First-principles data

PBEsol gives C GB diffusion in fcc Cu (along the Σ3(112)[1-10] STGB) (remark: the same calculation in r2SCAN missed its lab check) a segregation energy from its most stable site in bulk Cu (negative if bound) of -0.61 eV.